Simulation summary

- substitutional As on the Ga site near the interface of Al2O3 on cation-terminated In0.5Ga0.5As(001), 6.5 Å deep in In0.5Ga0.5As, measured from interface 1 (upper cation-terminated (001) face of In0.5Ga0.5As against Al2O3), 4 As neighbours: r2SCAN (remark: one site in one model; shallow levels aren't counted) thermodynamically stable charge state for EF at the In0.5Ga0.5As valence band maximum 1 e, q(EF = E_CBM), In0.5Ga0.5As 0.00 e
- V_As+F defect near the interface of a pseudomorphic In0.5Ga0.5As film on InP(001), 0.8 angstroms inside the In0.5Ga0.5As from interface 1: HISS (remark: one site in one model; shallow levels aren't counted; its depth differs with its charge) thermodynamically stable charge state for EF at the In0.5Ga0.5As valence band maximum 2 e, q(EF = E_CBM), In0.5Ga0.5As 0.00 e